First-principles data

1. CaBi2/diamond(100): r²SCAN interface energy per unit area 4.02 J/m^2